Simulation summary

| Formula | System | Functional | Remark | Result |
|---|---|---|---|---|
| α-cristobalite SiO2(101) with 4.9 single silanols per nm² | reaction O-AlMe2* + H2 → O-AlHMe* + CH4 (co-reactant's ligand exchange; following O-H* + AlMe3 → O-AlMe2* + CH4; the grafted Al is bonded to one O and one OH of the surface), 1.63 nm² cell | r2SCAN+rVV10 | charges from the smooth valence density | transition-state Bader charge of the reacting aluminum atom 2.37 e; transition-state Bader charge of the reacting carbon atom -0.57 e |
| Al₂O₃(0001) (α phase) with a hydroxylated surface of 5.1 terminal and 5.1 bridging OH per square nanometre | etch step *Al + *OH + HBr(g) → *Al-Br + H2O(g) (HBr turning OH into H2O), 1.37 nm² cell | r2SCAN+rVV10 | other bonds change too; the saddle covers only a later part of the step; charges from the smooth valence density | transition-state Bader charge q of the reacting aluminum atom 2.48 e; transition-state Bader charge q of the reacting oxygen atom -1.43 e; transition-state Bader charge q of the reacting bromine atom -0.70 e; transition-state Bader charge q of the reacting hydrogen atom 0.69 e |